Computed values

Compound, Space group, Theory, Bulk-to-shear modulus ratio, Longitudinal wave speed cL [km s⁻¹], Shear sound velocity [km s⁻¹], Debye sound velocity vD [km s⁻¹], Debye temperature θD [K], Glass limit of κ_lat [W/(m·K)]
monoclinic ZnN4H8Te, P2_1, r2SCAN+rVV10, 2.26, 3.42, 1.80, 2.01, 275, 0.82